RPBE + harmonic transition-state theory on rescaled rev-vdW-DF2 geometries and vibrations gives outward transport of boron atoms at the ZrSi2 (021) facet terminated by silicon (axes c < a < b, 1.6 B atoms/nm², from its most stable site up to 2.58 Å deep to that on the surface) (remark: not checked against measurements; metastable, as a structure with a displaced host atom lies lower; the saddle leads to a state with a displaced host atom) a lg(k/s⁻¹) at 200 °C of 8.5, a lg(k/s⁻¹) at 300 °C of 9.3 and a lg(k/s⁻¹) at 400 °C of 9.9.